First-principles data

LAK on r²SCAN geometries predicts that an In atom (bonded to 5 O; 4.00 Å from the defect) at an O vacancy holding one H (charge +1; as H on metal; the missing O was bonded to 1 Ga and 2 Zn; nearest metals Zn at 2.1 Å, Ga at 2.2 Å, Zn at 2.5 Å, Zn at 3.3 Å and Ga at 3.8 Å) in low-density amorphous InGaZnO4 (5.53 g/cm³) (remark: such values missed their lab check, which had only other elements; a learned potential made the glass; includes a lasting rearrangement of the glass) has a C_Q(¹¹⁵In) of -249 MHz.
scalar-relativistic CCSD(T) predicts that a single gas-phase pair of neutral Be and Pd atoms (pair energy minus the sum of the isolated-atom energies, lowest state found) (remark: not checked against measurements) has an energy relative to the separated atoms at R = 0.9 Å of 49.04 eV, an energy relative to the separated atoms at R = 1 Å of 28.50 eV, an energy relative to the separated atoms at R = 1.1 Å of 16.25 eV, an energy relative to the separated atoms at R = 1.2 Å of 8.852 eV, an energy relative to the separated atoms at R = 1.3 Å of 4.311 eV and an energy relative to the separated atoms at R = 1.4 Å of 1.492 eV.
B2GP-PLYP-D3(BJ)//ωB97X-D3(BJ) predicts that gaseous TeOF3 (name: trifluorooxotellurium) (remark: not checked against measurements) has a vertical ionisation energy (VIE) of 12.59 eV, a vertical first electron affinity of 3.76 eV and a vertical photodetachment energy of the anion of 5.68 eV.
unimolecular rate theory on PBE0-D3(BJ) gives gaseous CH3C(CH2)CH3 (10 Pa diluted in 100 Pa N2) (remark: the same calculation in ωB97M-V missed its lab check on main-group rates; faster routes may be missing) a common logarithm of the upper bound to the total one-step unimolecular thermal decomposition rate in s⁻¹ at 100 °C of -32.0, a common logarithm of the upper bound to the total one-step unimolecular thermal decomposition rate in s⁻¹ at 200 °C of -21.5, a common logarithm of the upper bound to the total one-step unimolecular thermal decomposition rate in s⁻¹ at 300 °C of -14.7, a common logarithm of the upper bound to the total one-step unimolecular thermal decomposition rate in s⁻¹ at 400 °C of -9.8 and a conservative (lower-bound) decomposition temperature, total one-step unimolecular rate of 0.01 s⁻¹ of 665 °C.
r²SCAN+rVV10 predicts that the removal of one surface atom as AlCl2(g) on initially bare Al(100), after adsorbing 18.9 Cl per nm² (1.27 nm² cell) (remark: not checked against measurements; a rebuilt layer, which a real surface needn't reach; an upper bound) has a removal energy at the easiest site found, with any ligands taken from the surface of 1.65 eV.
scalar-relativistic r²SCAN gives a single gas-phase pair of neutral Li and Tl atoms (minimum-energy electronic state among those found) a highest occupied molecular orbital energy at a separation of 0.125 Å of -5.59 eV, a highest occupied molecular orbital energy at a separation of 0.15 Å of -5.69 eV, a highest occupied molecular orbital energy at a separation of 0.2 Å of -5.75 eV, a highest occupied molecular orbital energy at a separation of 0.25 Å of -5.82 eV, a highest occupied molecular orbital energy at a separation of 0.3 Å of -6.02 eV and a highest occupied molecular orbital energy at a separation of 0.35 Å of -5.85 eV.
r²SCAN with spin–orbit coupling predicts that BaPtIn2 (Cmcm) (r2SCAN structure, axes a < c < b) has a G/A (ballistic) across (001) of 0.328 ×10¹⁵ S/m², a G/A (ballistic) across (100) of 0.344 ×10¹⁵ S/m², a G/A (ballistic) across (010) of 0.295 ×10¹⁵ S/m², a G/A (ballistic) across (110) of 0.334 ×10¹⁵ S/m², a G/A (ballistic) across (101) of 0.337 ×10¹⁵ S/m² and a G/A (ballistic) across (011) of 0.341 ×10¹⁵ S/m².
ωB97M-V//ωB97X-D3(BJ) predicts that gaseous Zn(MeCp) (name: (methylcyclopentadienyl)zinc) (remark: not checked against measurements) has a vertical ionisation energy (VIE) of 7.69 eV, an adiabatic ionisation potential (AIP) of 7.34 eV, a vertical first electron affinity of 1.20 eV, an adiabatic electron affinity (AEA) for forming the rearranged anion of 1.80 eV and a vertical detachment energy of the rearranged anion of 2.75 eV.
DFT-HSE06 predicts that an O interstitial next to an O interstitial (O_{i}–O_{i}) in monoclinic ZrO2 (ground-state configuration in each charge state) (remark: not checked against measurements) has a relaxation volume in charge state +1 with the Fermi level at the valence band maximum of 8.7 Å3 and a relaxation volume for q = +1, E_F at the CBM of 8.1 Å3.
r²SCAN+rVV10 predicts that ZrO2 in the tetragonal P42/nmc phase with 12.5% tin substitution on the cation sublattice (unstressed, disorder represented by a single Zr28Sn4O64 quasirandom cell) (remark: not checked against measurements) has a mean optical dielectric constant of 4.99.
optB86b-vdW on r²SCAN geometries gives Mn interstitial migration in Ti (P63/mmc, No. 194) (remark: not checked against measurements; activation energies built on it missed their lab check) an E_m along [001] of 0.15 eV and a barrier to long-range 3D migration of 0.41 eV.
DD-RSH-CAM gives Fe at the Al position (Fe_{Al}) in rhombohedral AlF3 (remark: a further charge may be stable; this method missed its lab check) a lowest stable charge state of -1 e.
LC-ωPBE-D3(BJ)/SMD//B3LYP-D4 with no outer waters gives the aqueous conversion of [Ce(NO3)(OH)(H2O)6]⁺ (distorted tricapped trigonal prismatic, doublet, ligand bound by 2 O) to [Ce(NO3)(OH)(H2O)5]⁺ (dodecahedral, doublet, ligand bound by 2 O) (balanced by liquid water; ligand, in any protonation state: nitrate) (remark: not checked against measurements) a standard-state Gibbs free energy change (25 °C) of 2.1 kJ mol⁻¹.
ωB97X-D3(BJ) gives the prereaction complex for the ligand exchange CuI(g) + SiH2Cl2(g) → CuCl(g) + SiH2ClI(g) (spin multiplicity 1) a Si-I bond distance (bond that forms during the reaction) of 4.47 Å and a MBO of the Si–I bond that forms in the reaction of 0.02.
ωB97M-V//ωB97X-D3(BJ) gives the bimolecular gas-phase abstraction step SiH3 + MoOF4 → SiH3F + MoOF3 (remark: this method missed its lab check on transition metals' reaction enthalpies) a reaction enthalpy ΔH_r (298 K) of -215.0 kJ mol⁻¹, a Gibbs free energy of reaction at 100 °C and 1 bar of -227.7 kJ mol⁻¹, a Gibbs free energy of reaction at 200 °C and 1 bar of -230.5 kJ mol⁻¹, a Gibbs free energy of reaction at 300 °C and 1 bar of -233.2 kJ mol⁻¹ and a Gibbs free energy of reaction at 400 °C and 1 bar of -235.7 kJ mol⁻¹.
PBEsol + non-self-consistent spin-orbit coupling on rescaled r²SCAN geometries predicts that a free-standing 1.65 nm diameter [100] nanowire of WSi2 (I4/mmm) (51 atoms per repeat, as W17Si34, 300 K, current along the wire) (remark: not checked against measurements; functionals differ widely on its moments; the k-mesh may miscount a channel) has a G_ball (ΔE_F = -0.2 eV) of 9.20 G₀, a G_ball (ΔE_F = -0.1 eV) of 9.50 G₀, a G_ball (ΔE_F = +0.1 eV) of 6.28 G₀ and a G_ball (ΔE_F = +0.2 eV) of 6.13 G₀.